monoclinic Th3B2C3 (space group P2/m)
functional: r²SCAN
average volume of thorium atoms by Bader partitioning: 20.4 Å^3
average volume of boron atoms by Bader partitioning: 9.6 Å^3
average volume of carbon atoms by Bader partitioning: 16.4 Å^3

hexagonal Ba4Sb2O9 (space group P63/m)
functional: r²SCAN
average volume of barium atoms by Bader partitioning: 25.4 Å^3
average volume of antimony atoms by Bader partitioning: 9.4 Å^3
average volume of oxygen atoms by Bader partitioning: 16.1 Å^3

monoclinic Cu3Mn4S8 (space group Cm)
functional: r²SCAN
average volume of copper atoms by Bader partitioning: 13.1 Å^3
average volume of manganese atoms by Bader partitioning: 10.5 Å^3
average volume of sulfur atoms by Bader partitioning: 23.1 Å^3

La3Sc2Sn3 (space group P63/mcm)
functional: r²SCAN
average volume of lanthanum atoms by Bader partitioning: 28.1 Å^3
average volume of scandium atoms by Bader partitioning: 15.2 Å^3
average volume of tin atoms by Bader partitioning: 40.9 Å^3

monoclinic Ba2NiAs2 (space group C2/m)
functional: r2SCAN+rVV10
average volume of barium atoms by Bader partitioning: 27.7 Å^3
average volume of nickel atoms by Bader partitioning: 18.0 Å^3
average volume of arsenic atoms by Bader partitioning: 31.2 Å^3

Ba3Ti20O40 (space group C2/m)
functional: r2SCAN+U
average volume of barium atoms by Bader partitioning: 26.3 Å^3
average volume of titanium atoms by Bader partitioning: 7.1 Å^3
average volume of oxygen atoms by Bader partitioning: 13.4 Å^3

rhombohedral CsTl2BiI6 (space group R3)
functional: r2SCAN+rVV10
average volume of cesium atoms by Bader partitioning: 41.8 Å^3
average volume of thallium atoms by Bader partitioning: 33.7 Å^3
average volume of bismuth atoms by Bader partitioning: 24.8 Å^3
average volume of iodine atoms by Bader partitioning: 54.4 Å^3

monoclinic C9H5ClINO (space group P21/c)
functional: r2SCAN+rVV10
average volume of carbon atoms by Bader partitioning: 10.7 Å^3
average volume of hydrogen atoms by Bader partitioning: 6.6 Å^3
average volume of oxygen atoms by Bader partitioning: 14.0 Å^3
average volume of nitrogen atoms by Bader partitioning: 14.2 Å^3
average volume of iodine atoms by Bader partitioning: 43.3 Å^3
average volume of chlorine atoms by Bader partitioning: 28.7 Å^3

monoclinic K3Sr2MoO6 (space group C2/m)
functional: r2SCAN+U
average volume of potassium atoms by Bader partitioning: 19.0 Å^3
average volume of strontium atoms by Bader partitioning: 16.8 Å^3
average volume of molybdenum atoms by Bader partitioning: 9.9 Å^3
average volume of oxygen atoms by Bader partitioning: 15.6 Å^3

Rb2Pb2AsP (space group P3m1)
functional: r2SCAN+rVV10
average volume of rubidium atoms by Bader partitioning: 29.9 Å^3
average volume of lead atoms by Bader partitioning: 37.5 Å^3
average volume of arsenic atoms by Bader partitioning: 34.5 Å^3
average volume of phosphorus atoms by Bader partitioning: 32.8 Å^3

ScCuAu4 (space group P4/mmm)
functional: r²SCAN
average volume of scandium atoms by Bader partitioning: 10.1 Å^3
average volume of copper atoms by Bader partitioning: 11.8 Å^3
average volume of gold atoms by Bader partitioning: 20.2 Å^3

KV2SbO8 (space group Pnma)
functional: r²SCAN
average volume of potassium atoms by Bader partitioning: 20.3 Å^3
average volume of vanadium atoms by Bader partitioning: 7.6 Å^3
average volume of antimony atoms by Bader partitioning: 8.7 Å^3
average volume of oxygen atoms by Bader partitioning: 16.2 Å^3

V12Zn3Ge (space group Pmmm)
functional: r²SCAN
average volume of vanadium atoms by Bader partitioning: 12.6 Å^3
average volume of zinc atoms by Bader partitioning: 16.4 Å^3
average volume of germanium atoms by Bader partitioning: 19.1 Å^3

tetragonal La2HgGe2 (space group P4/mbm)
functional: r²SCAN
average volume of lanthanum atoms by Bader partitioning: 23.8 Å^3
average volume of mercury atoms by Bader partitioning: 31.6 Å^3
average volume of germanium atoms by Bader partitioning: 26.3 Å^3

triclinic CsPd(SO4)2 (space group P-1)
functional: r²SCAN
average volume of cesium atoms by Bader partitioning: 34.6 Å^3
average volume of palladium atoms by Bader partitioning: 18.4 Å^3
average volume of sulfur atoms by Bader partitioning: 3.7 Å^3
average volume of oxygen atoms by Bader partitioning: 16.2 Å^3

orthorhombic Au3GeBi (space group Imma)
functional: r²SCAN
average volume of gold atoms by Bader partitioning: 22.0 Å^3
average volume of germanium atoms by Bader partitioning: 16.6 Å^3
average volume of bismuth atoms by Bader partitioning: 26.4 Å^3

FeAl12 (space group Im-3)
functional: r²SCAN
average volume of iron atoms by Bader partitioning: 22.9 Å^3
average volume of aluminum atoms by Bader partitioning: 15.2 Å^3

rhombohedral AgHgF3 (space group R3c)
functional: r²SCAN
average volume of silver atoms by Bader partitioning: 17.8 Å^3
average volume of mercury atoms by Bader partitioning: 17.4 Å^3
average volume of fluorine atoms by Bader partitioning: 12.5 Å^3

kurgantaite (SrCaB5O9Cl·H2O)
functional: r²SCAN
average volume of strontium atoms by Bader partitioning: 17.8 Å^3
average volume of calcium atoms by Bader partitioning: 12.2 Å^3
average volume of hydrogen atoms by Bader partitioning: 1.8 Å^3
average volume of boron atoms by Bader partitioning: 1.3 Å^3
average volume of oxygen atoms by Bader partitioning: 13.8 Å^3
average volume of chlorine atoms by Bader partitioning: 30.3 Å^3

orthorhombic Ga4Bi (space group Imma)
functional: r²SCAN
average volume of gallium atoms by Bader partitioning: 18.9 Å^3
average volume of bismuth atoms by Bader partitioning: 30.1 Å^3

rhombohedral NaAg(CO3)2 (space group R-3)
functional: r²SCAN
average volume of sodium atoms by Bader partitioning: 8.1 Å^3
average volume of silver atoms by Bader partitioning: 13.7 Å^3
average volume of carbon atoms by Bader partitioning: 3.1 Å^3
average volume of oxygen atoms by Bader partitioning: 14.1 Å^3

tetragonal BaPaPO2 (space group P4mm)
functional: r²SCAN
average volume of barium atoms by Bader partitioning: 25.5 Å^3
average volume of protactinium atoms by Bader partitioning: 18.1 Å^3
average volume of phosphorus atoms by Bader partitioning: 31.7 Å^3
average volume of oxygen atoms by Bader partitioning: 16.2 Å^3

triclinic CdZn2(BO3)2 (space group P1)
functional: r²SCAN
average volume of cadmium atoms by Bader partitioning: 15.0 Å^3
average volume of zinc atoms by Bader partitioning: 10.5 Å^3
average volume of boron atoms by Bader partitioning: 1.5 Å^3
average volume of oxygen atoms by Bader partitioning: 13.9 Å^3

hexagonal YPdCu4 (space group P-6m2)
functional: r²SCAN
average volume of yttrium atoms by Bader partitioning: 15.3 Å^3
average volume of palladium atoms by Bader partitioning: 18.4 Å^3
average volume of copper atoms by Bader partitioning: 14.3 Å^3

monoclinic TlAlI4 (space group P21/c)
functional: r2SCAN+rVV10
average volume of thallium atoms by Bader partitioning: 33.2 Å^3
average volume of aluminum atoms by Bader partitioning: 6.7 Å^3
average volume of iodine atoms by Bader partitioning: 51.2 Å^3

tetragonal Y4CuGa3 (space group P4/mmm)
functional: r²SCAN
average volume of yttrium atoms by Bader partitioning: 17.1 Å^3
average volume of copper atoms by Bader partitioning: 24.4 Å^3
average volume of gallium atoms by Bader partitioning: 28.6 Å^3

monoclinic Fe3Pd6Cu2 (space group C2/m)
functional: r²SCAN
average volume of iron atoms by Bader partitioning: 11.1 Å^3
average volume of palladium atoms by Bader partitioning: 15.8 Å^3
average volume of copper atoms by Bader partitioning: 11.5 Å^3

rhombohedral Ba2Sn7 (space group R-3m)
functional: r²SCAN
average volume of barium atoms by Bader partitioning: 30.8 Å^3
average volume of tin atoms by Bader partitioning: 32.3 Å^3

tetragonal Cs2TlCd2Br7 (space group I4/mmm)
functional: r2SCAN+rVV10
average volume of cesium atoms by Bader partitioning: 39.5 Å^3
average volume of thallium atoms by Bader partitioning: 34.3 Å^3
average volume of cadmium atoms by Bader partitioning: 16.4 Å^3
average volume of bromine atoms by Bader partitioning: 37.5 Å^3

tetragonal Mn2MoAl (space group P4/mmm)
functional: r²SCAN
average volume of manganese atoms by Bader partitioning: 13.9 Å^3
average volume of molybdenum atoms by Bader partitioning: 17.3 Å^3
average volume of aluminum atoms by Bader partitioning: 13.2 Å^3

monoclinic CdSeO4·H2O (space group P21/c)
functional: r²SCAN
average volume of cadmium atoms by Bader partitioning: 14.6 Å^3
average volume of hydrogen atoms by Bader partitioning: 1.6 Å^3
average volume of selenium atoms by Bader partitioning: 8.3 Å^3
average volume of oxygen atoms by Bader partitioning: 15.7 Å^3

monoclinic CaBiO2Cl (space group P21/m)
functional: r²SCAN
average volume of calcium atoms by Bader partitioning: 12.6 Å^3
average volume of bismuth atoms by Bader partitioning: 23.3 Å^3
average volume of oxygen atoms by Bader partitioning: 15.1 Å^3
average volume of chlorine atoms by Bader partitioning: 32.8 Å^3